Simulation summary

## MgNiPt2 (No. 12)
HSE06 results
calculated VBM–CBM gap: 0.00 eV

## CdMgSSe2Zn (No. 9), uniaxially strained by +1.5% along [010], zero transverse strain
DD-r2SCANH results
calculated VBM–CBM gap: 3.19 eV

## RhSnV (No. 216), using the TaRhSn cell parameters
rMGGAC results
remark: doubtful: the run may have ended in a false, metastable or unconverged electronic or spin state
calculated VBM–CBM gap: 0.77 eV

## zinc molybdate (No. 14), biaxially strained by -0.5% in the (001) plane
HISS results
calculated VBM–CBM gap: 6.51 eV
experiment: unstrained ZnMoO4 (wolframite, P2/c): band gap 3.22 eV

## C4CaN4S4Sn (No. 5)
HSE06 results
calculated VBM–CBM gap: 3.59 eV

## HfWNbC3 (I4mm)
PBEsol+DMFT results
calculated VBM–CBM gap: 0.00 eV

## AlB2P4Sb (No. 6)
HSE06 results
calculated VBM–CBM gap: 0.00 eV

## Hf2N2Sc (No. 71)
optB86b-vdW results
calculated VBM–CBM gap: 0.00 eV